First-principles data

| Crystal | System | Functional | z(H) − z(top atoms of clean surface) [Å] | Shortest H–Ru distance [Å] | Shortest H–Al distance [Å] | Shortest distance from this hydrogen atom to another hydrogen atom of the layer [Å] | q_Bader(H) [e] |
|---|---|---|---|---|---|---|---|
| interstitial H in the subsurface of Al/Ru-terminated RuAl(110) | 10.5 H/nm² adlayer (8 per cell), weakest-bound atom placed in its most stable position 2.15 to 4.3 Å beneath the surface, all others adsorbed | rev-vdW-DF2 | -3.61 | 1.67 | 1.84 | 5.24 | -0.50 |